Task: estimate the RPA+ on HSE06's orbitals result for F migration by the interstitial mechanism in LiTaO3 (rhombohedral, charge -1) (remark: this method missed its lab check).
Answer: migration energy Em for 3D transport 0.59 eV

Q: What does r²SCAN with HSE06 band edges give for a La atom occupying a Ca lattice site (La_Ca) in CaCN₂ (calcium cyanamide) in R-3m (at the chemical potential limit most favorable to the defect) (remark: further charges may be stable)?
A: The formation energy at the VBM for charge state +1 is -2.36 eV, the formation energy at the VBM for charge state 0 is 1.54 eV, the formation energy at the VBM for charge state -1 is 5.36 eV, the formation energy at the VBM for charge state -2 is 10.47 eV and the formation energy at the VBM for charge state -3 is 15.13 eV.

Q: What does r²SCAN with HSE06 band edges give for a Pr atom occupying a Ce lattice site (Pr_Ce) in zircon-type cerium(IV) silicate (remark: further charges may be stable; 4f levels left out)?
A: The (0/-) CTL above the VBM is 0.45 eV and the (0/-) CTL below the CBM is 2.73 eV.

Task: estimate the r²SCAN with HSE06 band edges result for a Se atom occupying a P lattice site (Se_P) in Li₃P₇ (trilithium heptaphosphide) in P2₁2₁2₁ (Wyckoff site 4a, x = 0.03, y = 0.93, z = 0.23).
Answer: (+/0) CTL above the VBM 1.46 eV, (+/0) CTL below the CBM 1.08 eV, (0/-) CTL above the VBM 1.50 eV and (0/-) CTL below the CBM 1.04 eV

Q: What does DFT (r2SCAN) give for the interchange of one Ge atom and one Nb atom in Ca₇Ge₂NbN₉ in P2₁/m (charge: 0)?
A: The E_f (close antisite pair) is 1.48 eV.

Task: estimate the DFT (r2SCAN) result for an In–Lu defect pair (In_Hf–Lu_Hf) in monoclinic hafnium oxide in P2₁/c.
Answer: E_bind (In_Hf⁻ + Lu_Hf⁻ → (In_Hf–Lu_Hf)²⁻, positive means attraction) -0.16 eV

Q: What does hybrid DFT (HSE06) give for N on S's site in Dy2OS2 in P21/c (site 4e at 0.42 0.22 0.47) (remark: 4f levels left out)?
A: The (3+/2+) CTL above the VBM is 0.26 eV, the (3+/2+) CTL below the CBM is 3.29 eV, the (2+/+) CTL above the VBM is 0.42 eV, the (2+/+) CTL below the CBM is 3.12 eV, the (+/-) CTL above the VBM is 1.52 eV and the (+/-) CTL below the CBM is 2.03 eV.

Q: What does DFT (r2SCAN) give for a disordered solid solution of In₀.₇₅Rh₀.₂₅N in P6₃mc?
A: The volume per atom is 15 Å³/atom.

Task: estimate the r²SCAN+rVV10 result for IrCoCa₂ in R3m.
Answer: energy per unit area required to peel a layer from the bulk 46.8 meV Å⁻², exfoliation energy 167 meV atom⁻¹, monolayer DOS at EF 0.53 per eV per atom, single-layer work function Φ 2.91 eV and single-layer total magnetization 2.25 μB per formula unit

Task: estimate the DD-RSH-CAM result for a Li atom occupying a Mg lattice site (Li_Mg) in kieserite (MgSO₄·H₂O) (remark: further charges may be stable).
Answer: (0/-) CTL above the VBM 2.89 eV and (0/-) CTL below the CBM 7.91 eV

Q: What does hybrid DFT (HSE06) give for the (001) face of Zr₈Y₂O₁₉ in P-4m2 (top layer O, then Zr, O, O and Y, from the bulk band edges)?
A: The conduction band minimum below the vacuum level is 4.8 eV.

Task: estimate the DFT (r2SCAN) result for a C–H defect pair (C_Si–Hᵢ) in 3C-silicon carbide in F-43m.
Answer: (+/0) CTL above the VBM 1.07 eV

Task: estimate the DFT (r2SCAN) result for a neutral Co vacancy (V_Co) in Co₃Si in P6₃/mmc (μ_Co at the Co-rich limit).
Answer: unrelaxed E_form 1.21 eV and total magnetic moment change ΔM -1.2 μB

Task: estimate the r²SCAN+rVV10 result for the (001) surface of ZrSe2S in P21/m (ending in 2 Se over Zr).
Answer: outward relaxation of surface Se atoms relative to the slab center 0.01 Å

Q: What does r²SCAN with HSE06 band edges give for a Zn vacancy (V_Zn) in ZnSr₂N₂ in I4/mmm (at the chemical potential limit most favorable to the defect)?
A: The energy of defect formation with the Fermi level at the gap centre is 1.19 eV.

Q: What does DFT (r2SCAN) give for the (001) face of post-perovskite calcium iridate (top layer O, then Ir)?
A: The E_vac − EF is 5.4 eV.

Q: What does r²SCAN+rVV10 give for the (10-1) face of VBa₂S₄ in P2₁/m (top layer Ba, then S)?
A: The mean in-plane tensile surface stress is 0.2 N/m.

Task: estimate the DFT (r2SCAN) result for the (110) face of PdLi₂Sb in F-43m (top layer PdLi2Sb, then PdLi2Sb).
Answer: mean in-plane tensile surface stress -0.1 N/m

Task: estimate the r²SCAN with HSE06 band edges result for an As vacancy (V_As) in FeSi₄As₄ in P1 (Wyckoff site 1a, x = 0.16, y = 0.02, z = 0.31) (remark: further charges may be stable).
Answer: emission linewidth at 300 K for hole capture by the -1 charge state 0.22 eV

Q: What does hybrid DFT (HSE06) give for the (100) face of zircon-type thorium germanate (top layer O, then ThGeO₂, from the bulk band edges)?
A: The conduction band minimum below the vacuum level is 2.5 eV.

Task: estimate the DFT (r2SCAN) result for the (010) face of CuPO₃F (copper monofluorophosphate) in P-1 (top layer a half layer of O, then CuO, F, P, O, a half layer of O and F, from the bulk band edges).
Answer: conduction band minimum below the vacuum level 5.9 eV

Q: What does DFT (r2SCAN) give for the (11-1) face of Cd₂Si₂AsP₃ in C2 (top layer P, then Si, from the bulk band edges)?
A: The ionization potential (IP) is 5.5 eV.

Task: estimate the r²SCAN+rVV10 result for C₇H₄N₃OTl in P-1.
Answer: calculated monolayer band gap 1.89 eV, calculated monolayer direct band gap 2.16 eV and calculated Eg (monolayer, with SOC) 1.86 eV

Task: estimate the DFT (r2SCAN) result for the (110) surface of Ca3Al2N4 in C2/c (ending in Ca over N, from the bulk band edges).
Answer: conduction band minimum below the vacuum level 0.3 eV

Task: estimate the r²SCAN+rVV10 result for the (11-20) face of BaNiO3-type barium titanium selenide (top layer a half layer of Se, then BaTiSe).
Answer: E_surf 0.5 J/m2

Task: estimate the DFT (r2SCAN) result for the (102) face of Ru₃Si in P4/mmm (top layer Ru, then RuSi).
Answer: outward relaxation of surface Ru atoms relative to the slab center -0.12 Å

Q: What does r²SCAN with HSE06 band edges give for a Sb self-interstitial (Sbᵢ) in bytízite (Cu₃SbSe₃) (remark: further charges may be stable)?
A: The 0–0 transition energy for hole capture starting from charge state -1 is 0.68 eV, the reorganisation energy λ for hole capture by a centre of charge -1 is 0.18 eV, the emission peak energy for radiative hole capture in charge state -1 is 0.50 eV and the emission linewidth at 300 K for hole capture by the -1 charge state is 0.23 eV.

Q: What does r²SCAN with HSE06 band edges give for a S atom occupying an O lattice site (S_O) in Au₂Se₄O₁₁ in C2/c (8f site at (0.1, 0.01, 0.5), in equilibrium with the host's decomposition products)?
A: The energy of defect formation with the Fermi level at the gap centre is 4.98 eV.

Q: What does DFT (r2SCAN) give for the (101) face of Ag₆GeO₈S in I4₁/amd (top layer a half layer of Ag₂O₂, then 2 O)?
A: The mean in-plane tensile surface stress is 0.5 N/m.

Q: What does DFT (r2SCAN) give for a dilute O atom occupying a B lattice site (O_B) in AlB₂ (aluminum diboride) in P6/mmm?
A: The ΔH_soln (at solute saturation) is 5.82 eV, the change in volume on solute incorporation is 4.6 Å³ per solute atom and the E_bind of the solute with its most strongly bound neighboring vacancy is 2.41 eV.

Q: What does DFT (r2SCAN) give for the (100) face of full-Heusler TiRu₂Si (top layer a half layer of Ru, then TiSi, from the bulk band edges)?
A: The ionization potential (IP) is 3.3 eV.

Task: estimate the r²SCAN+U result for a neutral O vacancy (Vac_O) in pyrochlore V₂Y₂O₇ (48f site at (0.42, 0.12, 0.12), O-rich conditions).
Answer: ΔEf 3.2 eV